First-principles data

- slab model of the monoclinic ZrO2 (-111) surface (P21/c, free-standing, 6 cation layers), clean film with 1 Be on the Zr sublattice and 1 O vacancy per cell (A = 44 Å²), Be in the second-outermost cation layer: r²SCAN+rVV10 (remark: not checked against measurements; includes a lasting rearrangement of the host; includes a move of the O vacancy to the surface) mean change on doping in the bond vectors of cation layer 1, counted from the face near the dopants 0.91 Å, mean change on doping in the bond vectors of cation layer 2, counted from the face near the dopants 0.53 Å, mean change on doping in the bond vectors of cation layer 3, counted from the face near the dopants 0.15 Å, mean change on doping in the bond vectors of cation layer 4, counted from the face near the dopants 0.07 Å, mean change on doping in the bond vectors of cation layer 5, counted from the face near the dopants 0.03 Å, mean change on doping in the bond vectors of cation layer 6, counted from the face near the dopants 0.02 Å
- unsupported slab model of β-Ga2O3(100) built from 6 cation layers of the C2/m crystal, indexed on a 12.2 × 3.0 × 5.8 Å cell, 2×1 cell, bare, doped with 1 Sn for Ga and 1 N for O per 35 Å² cell, dopants in the outermost cation layer: r²SCAN+rVV10 (remark: not checked against measurements) mean change on doping in the bond vectors of cation layer 1, counted from the face near the dopants 0.11 Å, mean change on doping in the bond vectors of cation layer 2, counted from the face near the dopants 0.02 Å, mean change on doping in the bond vectors of cation layer 3, counted from the face near the dopants 0.00 Å, mean change on doping in the bond vectors of cation layer 4, counted from the face near the dopants 0.00 Å, mean change on doping in the bond vectors of cation layer 5, counted from the face near the dopants 0.00 Å, mean change on doping in the bond vectors of cation layer 6, counted from the face near the dopants 0.00 Å
- slab model of the monoclinic Hf0.5Zr0.5O2 (001) surface (P21/c, free-standing, 6 cation layers), Hf/Zr planar ordering, 2×1 surface supercell, bare, 1 Be_Hf and 1 V_O per 53 Å² cell, dopants in the central layers: r²SCAN+rVV10 (remark: not checked against measurements) average change in bond vectors upon doping, cation layer 1 counted from the side whose vacuum level is higher before doping 0.23 Å, average change in bond vectors upon doping, cation layer 2 counted from the side whose vacuum level is higher before doping 0.31 Å, average change in bond vectors upon doping, cation layer 3 counted from the side whose vacuum level is higher before doping 0.60 Å, average change in bond vectors upon doping, cation layer 4 counted from the side whose vacuum level is higher before doping 0.24 Å, average change in bond vectors upon doping, cation layer 5 counted from the side whose vacuum level is higher before doping 0.08 Å, average change in bond vectors upon doping, cation layer 6 counted from the side whose vacuum level is higher before doping 0.05 Å
- slab model of the monoclinic Hf0.5Zr0.5O2 (-111) surface (P21/c, free-standing, 6 cation layers), alternating Hf/Zr cation planes, unpassivated, 1 Ba_Hf + 1 V_O per 44 Å² surface cell, dopants in the subsurface (second) cation layer: r²SCAN+rVV10 (remark: not checked against measurements) mean change on doping in the bond vectors of cation layer 1, counted from the face near the dopants 0.76 Å, mean change on doping in the bond vectors of cation layer 2, counted from the face near the dopants 0.83 Å, mean change on doping in the bond vectors of cation layer 3, counted from the face near the dopants 0.21 Å, mean change on doping in the bond vectors of cation layer 4, counted from the face near the dopants 0.05 Å, mean change on doping in the bond vectors of cation layer 5, counted from the face near the dopants 0.02 Å, mean change on doping in the bond vectors of cation layer 6, counted from the face near the dopants 0.01 Å
- slab model of the monoclinic ZrO2 (001) surface (P21/c, free-standing, 6 cation layers), p(2×1), clean surfaces, 2 substitutional Lu at Zr sites with 1 O vacancy per 54 Å² cell, dopants in the middle of the film: r²SCAN+rVV10 (remark: not checked against measurements; the doped film is only metastable) mean doping-induced bond-vector change in cation layer 1 from the surface, averaged over both faces 0.16 Å, mean doping-induced bond-vector change in cation layer 2 from the surface, averaged over both faces 0.29 Å, mean doping-induced bond-vector change in cation layer 3 from the surface, averaged over both faces 0.45 Å
- self-supporting (101)-cut sheet of tetragonal anatase (I41/amd) TiO2 made up of 6 layers of cations, 2×1 in-plane supercell, bare slab, 1 Al replacing Ti plus 1 F replacing O in a 39 Å² cell, dopants in the topmost cation layer: r²SCAN+rVV10 (remark: not checked against measurements) mean change on doping in the bond vectors of cation layer 1, counted from the face near the dopants 0.12 Å, mean change on doping in the bond vectors of cation layer 2, counted from the face near the dopants 0.06 Å, mean change on doping in the bond vectors of cation layer 3, counted from the face near the dopants 0.02 Å, mean change on doping in the bond vectors of cation layer 4, counted from the face near the dopants 0.01 Å, mean change on doping in the bond vectors of cation layer 5, counted from the face near the dopants 0.01 Å, mean change on doping in the bond vectors of cation layer 6, counted from the face near the dopants 0.00 Å
- isolated slab with 6 metal-atom layers built from bulk ferroelectric Pca21 ZrO2 in the (100) orientation, indium substituted for zirconium in the second cation layer, 2 In and 1 oxygen vacancy per 51 Å² (1×2) cell, bare surfaces, polar axis along c: r²SCAN+rVV10 (remark: not checked against measurements) mean change on doping in the bond vectors of cation layer 1, counted from the face near the dopants 0.56 Å, mean change on doping in the bond vectors of cation layer 2, counted from the face near the dopants 0.36 Å, mean change on doping in the bond vectors of cation layer 3, counted from the face near the dopants 0.11 Å, mean change on doping in the bond vectors of cation layer 4, counted from the face near the dopants 0.04 Å, mean change on doping in the bond vectors of cation layer 5, counted from the face near the dopants 0.02 Å, mean change on doping in the bond vectors of cation layer 6, counted from the face near the dopants 0.02 Å
- slab model of the monoclinic ZrO2 (001) surface (P21/c, free-standing, 6 cation layers), 2×1 in-plane supercell, bare slab, 1 Nb replacing Zr plus 1 N replacing O in a 54 Å² cell, dopants in the topmost cation layer: r²SCAN+rVV10 (remark: not checked against measurements) mean change on doping in the bond vectors of cation layer 1, counted from the face near the dopants 0.09 Å, mean change on doping in the bond vectors of cation layer 2, counted from the face near the dopants 0.06 Å, mean change on doping in the bond vectors of cation layer 3, counted from the face near the dopants 0.02 Å, mean change on doping in the bond vectors of cation layer 4, counted from the face near the dopants 0.00 Å, mean change on doping in the bond vectors of cation layer 5, counted from the face near the dopants 0.00 Å, mean change on doping in the bond vectors of cation layer 6, counted from the face near the dopants 0.00 Å